We ran DFT (r2SCAN) on rhombohedral CsScO2 (space group No. 166) and found that its elastic Debye temperature is 427.8 K.
When orthorhombic Zr2CN (space group No. 59) (superlattice period 2 + 2) is calculated with DFT-PBEsol, the elastic Debye temperature is 724.3 K.
We ran SevenNet-l3i5 (machine-learned potential) on orthorhombic TaNiPt (space group No. 38) (superlattice period 1 + 1) and found that its elastic Debye temperature is 218.3 K.
When Mo2IrCo (space group I4/mmm) is calculated with DFT-PBEsol, the elastic Debye temperature is 470.2 K.